First-principles data

r²SCAN+rVV10//rev-vdW-DF2 predicts that Rh(C5H7O2)(CO)2 adsorbed on Rh(211) with 4.5 preadsorbed Si per nm² (1.78 nm² cell, acac: acetylacetonate) (remark: the same calculation in rev-vdW-DF2 missed its lab check on clean surfaces; the slab's lower magnetic state isn't used) has an adsorption energy (negative if bound) of -4.33 eV.
ωB97M-V/SMD//B3LYP-D4 with no outer waters predicts that [Bi(NH2OH)2(H2O)6]3+ in water (distorted dodecahedral, singlet, ligand bound by 2 O on N, protonated at amine N ×2; ligand, in any protonation state: hydroxylamine) has a lowest Wiberg bond order from Bi to the ligand's O on N of 0.41, a highest Wiberg bond order from Bi to the ligand's O on N of 0.47, a lowest Wiberg bond order from Bi to water of 0.13 and a highest Wiberg bond order from Bi to water of 0.24.
DD-PBE0 on r²SCAN geometries gives an extra Ir atom in amorphous Ga2O3 (charge 0, mean over cells' lowest sites) (remark: not checked against measurements; a learned potential made the glass; charge or spin leaves the guest in some cells; an electronic state is unsure) a solution energy (against a free Ir atom) of -3.21 eV.
ωB97M-V/SMD//B3LYP-D4 predicts that the first intermediate in the aqueous cleavage of the Zr-O bond of Zr(OH)3-OZr(OH)3 (a cluster model of ZrO2) by oxalic acid (3 further explicit waters, etchant at 1 mol/L, a path on which the metal first binds the new group; at this point: with the bond whole and a new group other than water on the metal) has a Zr-O Wiberg bond order (bond to the leaving group) of 0.50, an intrinsic atomic orbital charge on the central Zr of 1.75 e and an intrinsic atomic orbital charge on the leaving O of -0.82 e.
transition-state theory with Eckart tunneling on r²SCAN-D4//ωB97X-D3(BJ) predicts that the gas-phase protolysis In(CH3)(OH)2 + H2O → In(OH)3 + CH4 (remark: the same calculation in ωB97M-V missed its lab check on rates) has a log10 of the rate constant in cm³ molecule⁻¹ s⁻¹ (100 °C, high-pressure limit) of -21.7, a log10 of the rate constant in cm³ molecule⁻¹ s⁻¹ (200 °C, high-pressure limit) of -20.1, a log10 of the rate constant in cm³ molecule⁻¹ s⁻¹ (300 °C, high-pressure limit) of -18.9 and a log10 of the rate constant in cm³ molecule⁻¹ s⁻¹ (400 °C, high-pressure limit) of -18.0.
HISS gives Be on Zr's site in monoclinic ZrO2 in P21/c (net spin 1 μB at charge -1 and 0 μB at charge -2) (remark: it has rearranged away from the named sites; one charge is never the lowest (negative U); such barriers missed their lab check, and real ones can be far lower) a classical capture barrier from the configuration-coordinate curves (electron capture at charge -1) of 1.53 eV and a Marcus capture barrier (electron capture at charge -1) of 1.74 eV.
HISS gives a Ge dangling bond (backed by two Ge and one O) near the interface of SiO2 on Ge(001) (0.6 Å into the Ge from interface 1, total charge 0, reaction: Ge• + NH3 → Ge-NH2 + H) (remark: one path at one site in one model; the bonds that change differ from those named; the released atom ends up bonded, not free; not checked against measurements) an energy of the transition state relative to the neutral dangling bond alone and NH3 in the gas of 1.84 eV and an energy of the final state relative to the neutral dangling bond alone and NH3 in the gas of 1.45 eV.
LAK ΔSCF on r²SCAN geometries predicts that a Zn atom (neighbours O at 1.88, 1.89 and 1.94 Å; nearest metal Zn at 2.80 Å; 2.35 Å from the defect) at an O vacancy (charge +2; the missing O was bonded to 1 Ga and 3 Zn; nearest metals Zn at 1.8 Å, Zn at 2.1 Å, Zn at 2.3 Å, Ga at 2.5 Å and Zn at 3.2 Å) in amorphous Ga-Zn oxide (Ga:Zn = 1:5) (remark: not checked against measurements; a learned potential made the glass; without the cell's charged background, about 0.2 eV higher per unit of positive charge) has a core-level Zn 2p binding-energy shift (relative to its element's mean in the defect-free film) of 0.92 eV.
r²SCAN on HSE06 geometries predicts that the (Mg_{C} + V_{C}) complex in diamond (carbon) (charge -2, spin 1, about D3d symmetry, nucleus: C with 4 C at 1.53 to 1.55 Å, 2.42 Å from the atom with the most spin, mean of 12 alike) has a net spin on the atom (in its Voronoi cell) of 0.017 electrons.
HSE06 on r²SCAN geometries gives an O atom (bonded to 3 In and 1 Ga; 2.86 Å from the defect) at an O vacancy holding one H (charge +1; as H on metal; the missing O was bonded to 3 In and 1 Ga; nearest metals In at 2.1 Å, In at 2.3 Å, In at 2.3 Å, Ga at 2.4 Å and Ga at 3.7 Å) in amorphous indium gallium zinc oxide with an atomic ratio of In:Ga:Zn = 3:2:1 (remark: such values missed their lab check; a learned potential made the glass) a quadrupole coupling C_Q of ¹⁷O of -1.64 MHz.
r²SCAN + one-dimensional multiphonon theory with HSE06 coupling gives the point defect O_{i} in monoclinic gallium oxide (spin-polarized, total moment 1 μB at charge state -1 and 0 μB at charge state -2, not the lowest-energy structure but a metastable one at charge state -2) (remark: one charge is never the lowest (negative U); a lower electronic state was found; the carrier changes its orbital on the way; other routes probably dominate; depends on where the coupling is taken; such values missed their lab check badly, and real capture can be far faster) a direct multiphonon capture cross-section at 300 K (electron capture at charge -1) of 1.3e-21 cm².
optB88-vdW//rev-vdW-DF2 gives the reaction Al(C2H5)3* → Al(C2H5)2* + C2H5* on Al-terminated Al3Ta(110) precovered with 2.9 N(CH3)2 per nm² (1.4 nm² cell) (remark: the same calculation in rev-vdW-DF2 missed its lab check on clean surfaces' barriers; the layer rearranges into a higher form than its reference, and a lower one may exist; any barrier to entering the layer is left out) an energy of the transition state relative to the gas-phase reactant of -0.59 eV.
HSE06-D3(BJ)//r²SCAN+rVV10 gives the reaction Sc(NMe2)2* + F* + HNMe2(g) → Sc(NMe2)3* + HF(g) at a top Sc atom (originally bonded to 6 F) on ScF3 (100) facet at its site of sixfold coordination (1.62 nm² surface cell) (remark: not checked against measurements; a state may be metastable) a reaction energy of the ligand's uptake of 2.17 eV.
r²SCAN+rVV10 on r²SCAN geometries predicts that the recoil ejection of O from the surface of adsorbate-free monoclinic HfO2(-111) (kick 50° from the outward normal at a random open azimuth to the outermost O, which has 2 O-Hf bonds to the surface, 1.31 nm² cell at 0 K) (remark: not checked against measurements) has a frozen-atom removal energy (to take neutral O far away with every atom frozen) of 9.91 eV.
B2GP-PLYP-D3(BJ)//ωB97X-D3(BJ) predicts that gaseous Zr(NHtBu)(OMe)3 (name: (tert-butylamido)trimethoxozirconium) (remark: not checked against measurements; the ion is at best metastable) has an adiabatic electron affinity of -0.53 eV and an anion vertical detachment energy of 0.47 eV.
PBEsol ΔSCF on r²SCAN+rVV10 geometries gives a surface Ni atom (bonded to 4 Si, and to 2 C of the adsorbate; 0.1 Å above the adsorbate-free surface's top heavy atom) beside intact adsorbed CoCp2 on bare, unpassivated NiSi(010) (space group No. 62, Pnma setting, b shortest) (adsorbed at a surface density of 0.89 × 10¹⁴ per cm²) (remark: its lab check passed, but had no case like this; the thin slab distorts; the surface is metastable, as it has a lower form; partly dissociated, with a bond stretched by over 18%; its calibration, in a metal, may not carry over; a bond of the surface opens) a core-level Ni 2p3/2 binding energy (from the Fermi level, calibrated to one measured line) of 852.94 eV.
ωB97M-V//r²SCAN+rVV10 gives the ligand transfer F* + AlCl2(CH3) → Cl* + AlFCl(CH3), which hands Cl to a top Zr atom (originally bonded to 6 F) on β-ZrF4 (-111) surface (1.80 nm² surface cell) (remark: not checked against measurements) an adsorption energy before reaction (negative if bound) of -1.64 eV, a reaction energy (from the separated reactants to the separated products) of 0.06 eV, a reaction energy (from the separated reactants to the adsorbed products, before desorption) of -1.37 eV and a desorption energy of the gaseous product of 1.43 eV.
PW6B95-D3(BJ)//ωB97X-D3(BJ) predicts that an intermediate of the gas-phase ligand exchange Cu(P(CH3)3)Cp + Al(CH3)3 → Cu(P(CH3)3)(CH3) + Al(CH3)2Cp (singlet, with both the old and the new bonds) (remark: not checked against measurements) has an enthalpy at 298 K relative to the separated reactants of -56.4 kJ/mol.
DFT (PBEsol) predicts that Se at the Cu/TiN coincidence phase boundary with (111) planes facing each other and N-terminated TiN (0.66 nm² of interface per solute atom, surface cell ratio 4:3, relative rotation 30°, residual TiN strain -2.4% / -2.4%) (remark: not checked against measurements; an idealized interface, with no sites tried inside the TiN) has a segregation energy from a substitutional site in bulk Cu (negative if bound) (most stable site) of 0.11 eV.
r²SCAN+rVV10 gives the band of the bend of NH bonded to C and Si (the lower in wavenumber of 2 such; one mode per cell) at the reacting site before the step O-SiH2(NHtBu)* + H2O → O-SiH2(OH)* + tBuNH2 (earlier: SiH2(NHtBu)2 binds at O-H and loses NHtBu as tBuNH2) on amorphous InGaZnO4 with 6.9 OH per nm² (1.2 nm² cell) (remark: one small patch, and a learned potential made the glass) a share of the named motion in the band of 65 %.
HSE06 ΔSCF predicts that an O atom (bonded to 1 Si at 1.59 Å and 1 Hf at 2.03 Å with an angle of 119°; 2.6 Å from the defect's centre; 1.1 Å into the amorphous SiO2 from the interface) at an O vacancy with added N (charge +1; 0.6 Å into the orthorhombic Hf0.5Zr0.5O2 from the interface) in a stack of orthorhombic Hf0.5Zr0.5O2(100) film on an amorphous SiO2 substrate (remark: atoms' shifts narrowly missed their lab check; one small model of the interface; the alloy is an ordered stand-in; includes a wider rearrangement of the stack) has a core-level O 1s binding-energy shift (relative to the same atom without the defect) of 0.26 eV.
DFT (PBEsol) predicts that the band of the symmetric Mo-Cl stretch of Cl bonded to two Mo (one mode per cell) at the reacting site after the step MoCl5 → MoCl4* + Cl* on bare Mo(110) (1.1 nm² cell) (remark: not checked against measurements; the product may have lower forms) has an infrared intensity (per cell, field normal to the surface) of 0.0 km/mol.
hybrid DFT (HSE06) predicts that the point defect Tc_{Si} in alpha-quartz silica (total magnetic moment 2 μB for q = +1 and 1 μB for q = 0) (remark: the spin is unsure; such energies were too low in their lab check) has a vertical emission energy if radiative (electron capture at charge +1) of 3.19 eV, a vertical photoionization energy (electron release from charge 0) of 5.58 eV, a vertical emission energy if radiative (hole capture at charge 0) of 2.24 eV and a vertical photoionization energy (hole release from charge +1) of 4.63 eV.
G0W0@ωB97X-D3(BJ)//ωB97X-D3(BJ) predicts that gaseous MnCp(OH) (name: (cyclopentadienyl)(hydroxo)manganese) (remark: not checked against measurements) has a binding energy of occupied level 7 (counted from the highest, with levels of like energy grouped) of 11.3 eV, a binding energy of occupied level 8 (counted from the highest, with levels of like energy grouped) of 12.0 eV, a binding energy of occupied level 9 (counted from the highest, with levels of like energy grouped) of 12.4 eV, a binding energy of occupied level 10 (counted from the highest, with levels of like energy grouped) of 13.3 eV, a binding energy of occupied level 11 (counted from the highest, with levels of like energy grouped) of 13.5 eV and a binding energy of occupied level 12 (counted from the highest, with levels of like energy grouped) of 13.8 eV.